With r2SCAN, we obtain for a V_As+2F defect near the interface of Al<sub>2</sub>O<sub>3</sub> on GaAs(001) with an As-terminated surface (0.7 Å into the GaAs from interface 1, the upper As-terminated (001) face of GaAs against Al2O3) (remark: one site in one model; includes a wider rearrangement of the stack; the defect moves or rebonds away from this site; not checked against measurements) a binding energy (positive if bound) relative to 2 free F atoms (charge -1 before and after) of 11.80 eV, a binding energy (positive if bound) relative to 2 free F atoms (Fermi level at mid-gap of GaAs) of 12.30 eV and a binding energy (positive if bound) relative to 2 free F atoms (Fermi level at the CBM of GaAs) of 11.80 eV.

With r2SCAN, we obtain for a regular Si-Si bond with added 2 F near the interface of SiO2 on Si0.5Ge0.5(001) strained to Si (1.6 Å into the Si0.5Ge0.5 from interface 1) (remark: one site in one model; not checked against measurements) a binding energy (positive if bound) relative to 2 free F atoms (charge +1 before and after) of 10.14 eV.

With HSE06, we obtain for an N vacancy with added 2 F near the interface of Al2O3 on Al0.25Ga0.75N(0001) (1.5 Å into the Al0.25Ga0.75N from interface 1, the Ga face, (0001), of Al0.25Ga0.75N against Al2O3) (remark: one site in one model; the defect moves or rebonds away from this site; not checked against measurements) a binding energy (positive if bound) relative to 2 free F atoms (charge +2 before and after) of 6.47 eV and a binding energy (positive if bound) relative to 2 free F atoms (Fermi level at the CBM of Al0.25Ga0.75N) of 9.69 eV.

With HISS, we obtain for near-interfacial V_O defect containing 2 added F atoms, a-HfO<sub>2</sub> on a-In<sub>2</sub>O<sub>3</sub> (2.0 Å into the amorphous HfO2 from interface 1) (remark: one site in one model; a lower state of another sort isn't counted; a lower structure may be missing; its depth differs with its charge; not checked against measurements) a binding energy (positive if bound) relative to 2 free F atoms (Fermi level at mid-gap of amorphous In2O3) of 6.55 eV and a binding energy (positive if bound) relative to 2 free F atoms (Fermi level at the CBM of amorphous In2O3) of 9.51 eV.

Calculations on a complex of one sulfur vacancy and 2 fluorine atoms near the interface of amorphous HfO<sub>2</sub> on single-layer MoS<sub>2</sub> (1.5 Å into the monolayer MoS2 from interface 1) with HISS (remark: one site in one model; not checked against measurements) yield a binding energy (positive if bound) relative to 2 free F atoms (charge 0 before and after) of 8.31 eV, a binding energy (positive if bound) relative to 2 free F atoms (charge -2 before and after) of 7.85 eV, a binding energy (positive if bound) relative to 2 free F atoms (Fermi level at mid-gap of monolayer MoS2) of 8.31 eV and a binding energy (positive if bound) relative to 2 free F atoms (Fermi level at the CBM of monolayer MoS2) of 7.94 eV.

With HISS, we obtain for an O vacancy decorated with 2 F atoms in the interfacial region of orthorhombic Hf<sub>0.5</sub>Zr<sub>0.5</sub>O<sub>2</sub>(100) on amorphous Al<sub>2</sub>O<sub>3</sub> (0.0 Å into the amorphous Al2O3 from interface 1) (remark: one site in one model; a lower structure may be missing; not checked against measurements) a binding energy (positive if bound) relative to 2 free F atoms (Fermi level at mid-gap of orthorhombic Hf0.5Zr0.5O2) of 8.31 eV.

With HSE06, we obtain for defect complex V_O + 2 F near the heterointerface of a monoclinic HfO<sub>2</sub>(001) film on amorphous SiO<sub>2</sub> (5.9 Å into the monoclinic HfO2 from interface 1) (remark: one site in one model; its depth differs with its charge; not checked against measurements) a binding energy (positive if bound) relative to 2 free F atoms (Fermi level at mid-gap of monoclinic HfO2) of 9.45 eV and a binding energy (positive if bound) relative to 2 free F atoms (Fermi level at the CBM of monoclinic HfO2) of 11.12 eV.

With r2SCAN, we obtain for an N vacancy with 2 F atoms added near the interface between SiO<sub>2</sub> and GaN(1-100) (0.5 Å into the GaN from interface 1) (remark: one site in one model; includes a wider rearrangement of the stack; the carrier is trapped on other atoms nearby; not checked against measurements) a binding energy (positive if bound) relative to 2 free F atoms (charge 0 before and after) of 9.79 eV.